Simulation summary

- ordered LiLaIn$_{5.5}$Ga$_{0.5}$ (space group #42): PBE (remark: doubtful: it includes the strain energy of another functional's geometry) energy of mixing ΔE$_{mix}$ (reference states: LiLaIn$_{6}$ and LiLaGa$_{6}$, both in space group P4/mmm) 7.198 meV per atom